Simulation summary

crystal  system  functional  remark  V(r = 2 Å) [eV]  V(r = 2.2 Å) [eV]
single gas-phase pair of neutral Li and Al atoms  lowest electronic state found, relative to the separate atoms  scalar-relativistic PBE0  not checked against measurements  0.092  -0.500